Formula  Case  Functional  Isotropic ¹⁷O hyperfine coupling a [MHz]  Axial ¹⁷O hyperfine coupling b (A∥ = a + 2b) [MHz]  Quadrupole coupling eQVzz/h of ¹⁷O [MHz]  Field-gradient asymmetry η  Net spin on the atom (in its Voronoi cell) [electrons]  Net p spin on the atom (in its PAW sphere) [electrons]
monoclinic hafnium oxide  W_i defect, charge +3, spin 1/2, about C1 symmetry, nucleus: O with 3 Hf at 2.12 to 2.40 Å and 1 W at 2.13 Å, 2.13 Å from the atom with the most spin  HSE06  -1.59  -4.03  -3.95  0.79  0.031  0.010